Simulation summary

crystal	space group	case	method	result
Cu₃TiHf	P4/nmm	zirconium on the hafnium site, 1 of 8 replaced	r²SCAN	density of states within about 0.4 eV of the Fermi level 0.458 states/eV per atom
BiSbTe₃	Pmn2₁	2D sheet, layer count 1	rVV10	ionization energy 5.20 eV
Sn₃AgNi₃(010) surface	Cm	6.1 Å slab	r²SCAN	mean distance to the nearest neighbour 2.530 Å; distance between the film's outermost nuclei 4.274 Å; shortest distance between two atoms 2.469 Å
RhPdGa	I4mm	(100) surface, 11.6 Å film	GGA-PBEsol	work function 4.45 eV